First-principles data

## lone Rh adatom at a step of Cu(100) whose edge runs along a close-packed row
r²SCAN+rVV10 results
remark: the adatom is metastable, as it's lower once it enters or rearranges the surface
step-foot site energy referenced to the terrace: -0.613 eV

## Rh adatom at a close-packed step edge on Rh(100)
GGA-PBEsol results
step-foot site energy referenced to the terrace: -0.486 eV

## isolated iridium adatom at a B step on Ir(111)
GGA-PBEsol results
step-foot site energy referenced to the terrace: -1.296 eV